Simulation summary

Sc3Pt3Sn2 (P63/mcm, no. 193) by r2SCAN meta-GGA -> density 9.90 g/cm3, E_coh 5.38 eV/atom, D(E_F) 0.36 per eV per atom
Li2BeH4 (R-3, no. 148) by r2SCAN meta-GGA -> density 0.47 g/cm3, decomposition energy ΔE_d (compound minus competing phases) 54 meV per atom, E_coh 2.63 eV/atom
Ta2NbNi3B3 (Amm2, no. 38) by DFT (PBE) -> density 11.01 g/cm3, decomposition energy ΔE_d (compound minus competing phases) 59 meV per atom, E_coh 6.81 eV/atom, D(E_F) 0.33 per eV per atom
Cu3Mo2Cl9 (Cm) by r2SCAN meta-GGA -> density 3.65 g/cm3, E_coh 3.36 eV/atom
KH2PO4 (Fdd2) by r2SCAN+rVV10 -> density 2.40 g/cm3, decomposition energy ΔE_d (compound minus competing phases) -25 meV per atom, E_coh 4.57 eV/atom [lab value: KH2PO4 (phase not stated): density = 2.338 g/cm³ (tetragonal)]
MgNi2Co2O5 (R-3m) by r2SCAN+U -> density 6.01 g/cm3, decomposition energy ΔE_d (compound minus competing phases) 8 meV per atom
Cs3SeS2 (P-62m, no. 189) by r2SCAN+rVV10 -> density 3.74 g/cm3, decomposition energy ΔE_d (compound minus competing phases) 23 meV per atom, E_coh 3.01 eV/atom
CsSnF3 (R3m, no. 160) by r2SCAN meta-GGA -> density 4.49 g/cm3, decomposition energy ΔE_d (compound minus competing phases) 57 meV per atom, E_coh 3.97 eV/atom
Te6ICl2 (Cm) by r2SCAN+rVV10 -> density 5.29 g/cm3, E_coh 2.36 eV/atom
RbHg3 (R-3m, no. 166) by r2SCAN meta-GGA -> density 8.64 g/cm3, decomposition energy ΔE_d (compound minus competing phases) 30 meV per atom, E_coh 0.76 eV/atom, D(E_F) 0.40 per eV per atom
Nd2CoAl6 (Fm-3m, no. 225) by DFT (PBE) -> density 4.90 g/cm3, decomposition energy ΔE_d (compound minus competing phases) 30 meV per atom, D(E_F) 0.36 per eV per atom
CeIrBe (P4/nmm) by r2SCAN meta-GGA -> density 10.42 g/cm3, decomposition energy ΔE_d (compound minus competing phases) 63 meV per atom, E_coh 5.55 eV/atom, D(E_F) 1.20 per eV per atom